| formula | space group | system | theory | remark | CQ(⁴⁵Sc) [MHz] | quadrupolar asymmetry parameter ηQ |
|---|---|---|---|---|---|---|
| monoclinic HfO2 | P21/c | Nb on Hf's site next to Sc on Hf's site, charge +1, spin 1/2, about C1 symmetry, nucleus: Sc with 7 O at 2.12 to 2.28 Å, part of the defect, 2.19 Å from the atom with the most spin | HSE06 hybrid DFT | not checked against measurements | 13.9 | 0.19 |